First-principles data

Zn2Pb3Se5 (space group R3m) (-1% biaxial strain in the (0001) plane) was studied in r2SCAN+rVV10 (remark: without LO-TO splitting), where its top optical phonon equals 241 cm-1.